Simulation summary

According to r2SCAN, the (100) surface of orthorhombic NiCu in Pnma, No. 62 (10.5 Å thick layer) has a density of states within about 0.2 eV of the Fermi level of 0.713 states/eV per atom and a largest spin moment on one atom of 0.912 μB. According to HSE06, the (110) surface of tetragonal Zr₂Ti₂VN₅ in I4mm, No. 107 (4.4 Å thick layer) has a work function of 2.24 eV. At the PBEsol level, a neutral Pb interstitial in Pb4S2SeTe in C2 (32-atom cell, from the pure elements) shows a formation energy of 1.98 eV. According to PBEsol, a neutral Te vacancy (site 3 of 5) in Cu4GaTe5 in Cm (30-atom cell, from the pure elements) has a formation energy of 1.39 eV. At the HSE06 level, the (010) surface of monoclinic MgAu₃Zn₄ in C2/m, No. 12 (5.5 Å thick layer) shows a theoretical band gap of 0.00 eV. At the r²SCAN+rVV10 level, the (100) surface of Ni3Al in Pmmn (6.1 Å film) shows a work function of 5.07 eV. According to AM05, In substituting for Si in Fe3Si in Fm-3m (25% In) has a density of states within about 0.4 eV of the Fermi level of 0.914 states/eV per atom, a spin polarisation near the Fermi level of -8.51 %, a net spin moment of the cell of 21.11 μB and a largest spin moment on one atom of 2.558 μB. According to PBEsol, a (100) film of AgAlO₂ (roughly 11 angstroms thick) has a lattice constant a of 5.447 Å, a lattice constant b of 8.788 Å, a mean distance to the nearest neighbour of 1.852 Å and a height between the outermost atoms of 9.336 Å. At the HSE06 level, Sr2Bi2O2Te3 in C2/m shows a theoretical band gap of 1.32 eV. At the PBEsol level, the neutral iron vacancy (VFe) in cubic TiFe₄Zn in F4̄3m, No. 216 (24 atoms/cell) (remark: doubtful) shows a density of states within about 0.4 eV of the Fermi level of 0.941 states/eV per atom, a spin polarisation near the Fermi level of -6.08 %, a net spin moment of the cell of 19.77 μB and a largest spin moment on one atom of 1.660 μB. At the r2SCAN level, the (010) surface of orthorhombic FeCo₅Al₆ in Cmmm, No. 65 (18.0 Å thick layer) shows a work function of 4.85 eV. At the MS0 level, vanadium-site nickel (Ni(V)) in orthorhombic MgVO₃ in Cmcm, No. 63 (16.7% Ni doping) shows a theoretical gap between filled and empty levels of 0.109 eV. According to N12, the (110) surface of tetragonal Hf₃RuZn₂ in P4/mmm, No. 123 (9.1 Å thick layer) (remark: doubtful: it includes the strain energy of another functional's geometry) has a surface energy of 2.02 J/m². According to HSE06, the (100) surface of orthorhombic Cu₂GeS₃ in Cmc2₁, No. 36 (11.0 Å thick layer) has an ionization potential of 5.74 eV. At the PBEsol level, neutral boron at an interstitial site (Bᵢ) in tetragonal Sr₄RuFe₃O₁₂ in P4/mmm, No. 123 (40 atoms/cell) shows a density of states within about 0.4 eV of the Fermi level of 0.403 states/eV per atom, a spin polarisation near the Fermi level of -13.42 % and a largest spin moment on one atom of 2.716 μB. According to r²SCAN+SOC, tetragonal Ta₂V₂Si₄AsP₃ in I4mm, No. 107 (remark: doubtful: it includes the strain energy of another functional's geometry) has an energy of mixing from TaVSi2As2 and TaVSi2P2 in the P4mm structure of 17.37 meV/atom. According to r2SCAN, a neutral He interstitial in La2Zn5Al3 in P-4m2 (30-atom cell) has a density of states within about 0.4 eV of the Fermi level of 0.358 states/eV per atom. According to MACE-MPA-0 (machine-learned potential), Ti2CoIr3 in R-3m has a volume of 14.9 Å³ per atom. At the PBEsol level, the (010) surface of monoclinic SrH₂PbO₂Br₂ in Cm, No. 8 (4.0 Å thick layer) shows an ionization potential of 5.75 eV. According to LDA, tetragonal Ti₃Fe₂Ga in P4/mmm, No. 123 has a density of states within about 0.2 eV of the Fermi level of 0.736 states/eV per atom. According to PBEsol, the (010) surface of ScAlGe in Cmcm (4.9 Å film) has a work function of 3.50 eV. At the MVS level, the (101) surface of tetragonal Ag₂In₂Sn in P4/mbm, No. 127 (7.6 Å thick layer) shows a work function of 4.15 eV. According to r2SCAN, rhombohedral SrTiF₆ in R3̄m, No. 166 has a volume of 12.9 Å³ per atom. According to HSE06, the (001) surface of monoclinic Ba₈AuIn₂ in C2/m, No. 12 (7.6 Å thick layer) has a density of states within about 0.2 eV of the Fermi level of 0.910 states/eV per atom. According to HSE06, hexagonal TaNb₄V₂N₇ in P6̄m2, No. 187 has a formation energy of -1.24 eV per atom. According to r2SCAN, monoclinic Au₆In₂BiSb₃ in Pm, No. 6 has a density of 11.62 g/cm³, a mean distance to the nearest neighbour of 2.829 Å, a lattice constant a of 7.624 Å, a lattice constant b of 5.586 Å, a lattice constant c of 7.664 Å and a β of the conventional cell of 119.6 °. At the PBEsol level, a neutral Si vacancy in TiWSi in Pnma (24-atom cell, from the pure elements) shows a formation energy of 3.81 eV. According to PBEsol, tetragonal MnFe₂Ni₃ in P4/mmm, No. 123 has a volume of 10.6 Å³ per atom. At the BEEF-vdW level, orthorhombic YSc₃Pd₈Cu₄ in Immm, No. 71 (remark: doubtful: it includes the strain energy of another functional's geometry) shows an energy of mixing from ScPd2Cu and YPd2Cu in the I4/mmm structure of 4.474 meV/atom. According to SevenNet-0 (machine-learned potential), tetragonal Au₂Ag₂SnBi in I4mm, No. 107 (remark: without LO-TO splitting) has a highest zone-center phonon frequency of 110 cm⁻¹. At the r2SCAN level, the neutral barium vacancy (VBa) in trigonal BaSrPt in P3m1, No. 156 (27-atom supercell, referenced to the pure elements) shows a formation energy of 2.56 eV. At the r2SCAN level, orthorhombic MnCo₅Ni₄ in Pmmm, No. 47 shows a density of states within about 0.4 eV of the Fermi level of 0.851 states/eV per atom, a spin polarisation near the Fermi level of -65.99 % and a largest spin moment on one atom of 3.546 μB.